First-principles data

| crystal | space group | functional | result |
|---|---|---|---|
| Y2Ni3Sn5 | Cmc21 | r2SCAN | G 44 GPa; Young's modulus 115 GPa |
| Ba3HgTl | Cmcm | r²SCAN+rVV10 | current spin polarisation (positive for majority spin) 0.00 %; square root of the Fermi-surface average of v_F² 4.16 10⁵ m/s; smallest principal value of the plasma frequency tensor 1.73 eV; resistivity scaling figure of merit ρ0 × λ 31.6 10⁻¹⁶ Ω m²; minimum ρλ over the transport axes 23.7 10⁻¹⁶ Ω m²; product of bulk resistivity and mean free path along the least favourable axis 83.3 10⁻¹⁶ Ω m² |
| Cd5OS4 | Cmc2_1 | DD-r²SCANH with spin-orbit coupling | Eg^dir − Eg (DD-r2SCANH) 0.00 eV |
| intermetallic Ba2PtIn3 | Cm | phonons alone in PBEsol, at 300 K | electron mean free path λ (300 K) 7.3 nm |
| barium strontium oxide (Ba3Sr4O7) | Immm | HSE06 | volume 18.9 Å³/atom |
| intermetallic MgZnGa2 | P4/mmm | r2SCAN | net magnetic moment μ 0.00 Bohr magnetons per atom |
| wurtzite MgSe | P63mc | r²SCAN+rVV10 | aa component of the lattice thermal conductivity tensor at 300 K (BTE with r2SCAN force constants) 21.99 W/(m K); BTE-calculated b-direction phonon thermal conductivity κph at 300 K in r2SCAN 21.99 W/(m K); κph ∥ c (300 K, BTE, r2SCAN) 25.99 W/(m K); MFP below which phonons contribute 50% of κ_lat at 300 K (r²SCAN, BTE) 80.0 nm; direction-averaged phonon thermal conductivity of the isotopically pure crystal at 300 K from the Boltzmann transport equation with r2SCAN 25.52 W/(m K); four-phonon (4ph) share of scattering among the phonons responsible for heat transport at 300 K from the Peierls–Boltzmann equation in r2SCAN 19.0 % |
| Ho2SBr2 | R-3m | r2SCAN | polarization contrast in reflectance at 633 nm 35 points |
| copper zinc aluminum selenide (CuZn2AlSe4) | I-4 | r2SCAN | density 5.03 g/cm^3; ΔE vs. competing phases 2 meV/atom; E_coh 3.37 eV atom⁻¹ |
| SnSe3 | P21/m | r²SCAN+rVV10 | volume 27.2 Å³/atom |
| erbium nickel phosphide (ErNi2P2) | I4/mmm | r²SCAN+rVV10 | bulk elastic modulus 169 GPa |
| bismuth magnesium oxide (Bi2MgO5) | Pbca | AMSET (on r²SCAN's bands) | electron mobility (μe) in the PD 50.7 cm² V⁻¹ s⁻¹; hole mobility in the photodiode 1.2 cm² V⁻¹ s⁻¹ |
| strontium beryllium oxide (Sr2BeO3) | Cmce | r2SCAN | maximum directional lattice thermal conductivity at 300 K from the Boltzmann transport equation with r2SCAN 4.14 W/(m K) |
| gallium arsenide (Ga6As) | R-3m | r2SCAN | formation enthalpy -0.03 eV atom⁻¹ |
| δ-molybdenum mononitride | P6_3mc | r2SCAN | width of the photon-energy range with indefinite permittivity 0.00 eV; C*ab 4; lightness L* 77.9; CIELAB a* 2; b* 3; minimum ħω_p over polarizations 3.33 eV |
| zirconium digermanide | Cmcm | PBEsol | Allen–Dynes logarithmic average frequency 19.5 meV; λ × mean-squared phonon energy 142 meV² |